* Si(111), with one H on each top Si atom, after 5.2 exchanges per nm² of H for Cl, one impact of a neutral 25 eV Ar atom, incident along the normal, on a line that passes 1.16 Å from Cl 2.0 Å above the top and 1.16 Å from Si 0.1 Å below the top, slab at 0 K, at the moment of the greatest force on the projectile: RPBE on r2SCAN geometries (remark: not checked against measurements; one trajectory, not a mean) potential energy U, with U = 0 for the slab at rest and the projectile infinitely far away 8.21 eV